Simulation summary

- Ru (ruthenium) in P6₃/mmc, no. 194, (0001) cleavage through a layer of substitutional Cr on Ru sites, chromium sheet concentration 3.95/nm², equivalent to 1 in every 4 primitive planar cells, neutral supercell, split at an interlayer distance of 2.13 Å: RPBE on rescaled r2SCAN geometries (remark: the same calculation in r2SCAN missed its lab check; may be of another magnetic state) change in the relaxed work of separation per Cr atom (its segregation energy from the crystal to the new surface, negative if it embrittles) 0.06 eV, relative change in the relaxed work of separation (from the pure crystal's) 0.7 %